Calculated properties

HgZn$_4$As$_3$ (P4/mmm)
functional: r2SCAN+rVV10
DOS within ~0.4 eV of E$_F$: 0.268 states/eV per atom

Hf4CN3 (Cmmm), Ta substituting for Hf (next to 2 C and 4 N), 1 in 16
functional: r²SCAN
DOS within ~0.4 eV of E$_F$: 0.246 states/eV per atom

NbMoCN (P3m1)
functional: SCAN
DOS within ~0.4 eV of E$_F$: 0.314 states/eV per atom

Al$_4$Ga$_2$As$_3$I$_3$ (Cm)
functional: LDA
DOS within ~0.4 eV of E$_F$: 0.249 states/eV per atom

ZrTiSi4 (F222)
functional: GGA-PBEsol
DOS within ~0.4 eV of E$_F$: 0.349 states/eV per atom

TiPbS$_2$Se$_2$ (P3m1), Pb-site Nb (NbPb), 1 in 4
functional: rev-vdW-DF2
DOS within ~0.4 eV of E$_F$: 0.446 states/eV per atom

ordered Ta$_{0.6}$Nb$_{0.4}$C (C2/m), Ta-site W (WTa) (site 1 of 2), 11.1% W
functional: WC
DOS within ~0.4 eV of E$_F$: 0.339 states/eV per atom

TiMo3N4 (P-3m1), under +2% of biaxial strain in the (0001) plane
functional: LAK
DOS within ~0.4 eV of E$_F$: 0.396 states/eV per atom

ordered Zr$_{0.5}$Hf$_{1.5}$AlN (P3m1), Al-site Ga (GaAl) (next to 6 Al and 6 Hf), 12.5% Ga
functional: GGA-PBEsol
DOS within ~0.4 eV of E$_F$: 0.341 states/eV per atom

ordered Ta$_{0.5}$Nb$_{0.5}$ (P4/nmm)
functional: SCAN
DOS within ~0.4 eV of E$_F$: 1.335 states/eV per atom

WMoGeSi3 (Amm2), neutral Ge vacancy, 36-atom cell
functional: r²SCAN
DOS within ~0.4 eV of E$_F$: 0.287 states/eV per atom

ordered ZrS$_{1.5}$Te$_{0.5}$ (P3m1), neutral Zr vacancy (VZr) (3-fold site), 24-atom cell
functional: LDA
remark: doubtful
DOS within ~0.4 eV of E$_F$: 0.453 states/eV per atom